First-principles data

According to HSE06 + SOC, holes in BiN2F5 [Immm] (remark: The holes are so heavy that they may hop rather than move in bands, which the calculation assumes) has a maximum PF/τ at room temperature of 15 ×10¹⁰ W/(m K² s), a maximum PF/τ at 600 K of 15 ×10¹⁰ W/(m K² s) and a maximum PF/τ at 900 K of 14 ×10¹⁰ W/(m K² s). At the HSE06 + SOC level, mobile holes (h⁺) in rhombohedral Zn4Se3S [R3m] shows a maximum PF/τ at room temperature of 4.1 ×10¹⁰ W/(m K² s), a maximum PF/τ at 600 K of 15 ×10¹⁰ W/(m K² s) and a maximum PF/τ at 900 K of 32 ×10¹⁰ W/(m K² s).